Calculated properties

When Sc2In3GaN6 (Cm, no. 8) is calculated with LDA (remark: doubtful: it includes the strain energy of another functional's geometry), the E_form is -0.8 eV per atom. We ran PBEsol on NiPtAgAl (F-43m, no. 216) and found that its E_form is -0.3 eV per atom. When Lu4Ti3O12 (R-3, no. 148) is calculated with PW91 (remark: doubtful: it includes the strain energy of another functional's geometry), the E_form is -3.4 eV per atom. We ran PET-OMAD-S (machine-learned potential) on Ta3As5 (P4/mmm, no. 123) and found that its E_form is -0.1 eV per atom. We ran MS2 on Ba2ZrTiO6 (P4mm) (remark: doubtful: it includes the strain energy of another functional's geometry) and found that its E_form is -3.4 eV per atom. We ran RPBE on YAu4In (F-43m) and found that its E_form is -0.4 eV per atom. When TaCo6Ge6 (P6/mmm, no. 191) is calculated with r²SCAN (remark: doubtful: it includes the strain energy of another functional's geometry), the E_form is -0.1 eV per atom. Experiment gives NbN (phase not stated) a formation enthalpy of -235.1 kJ/mol (298 K). When delta′-niobium mononitride is calculated with AM05, the E_form is -1.3 eV per atom.